Crystal; Symmetry; Method; Result
tetragonal Mg2SnGeP4; I-4; G0W0@r²SCAN, before the exciton; calculated fundamental gap from G0W0 without electron–hole interaction 2.46 eV
orthorhombic Y2Ru3Ge5; Ibam; r2SCAN; "crystal elongation from the Wulff construction 1.02; equilibrium morphology flatness 1.13; area fraction of the dominant facet family in the Wulff shape 22 %; area-averaged γ of the equilibrium crystal shape (ECS) 1.441 J/m2; E_form (5 nm NP) -0.480 eV atom⁻¹; equilibrium morphology sphericity 0.96"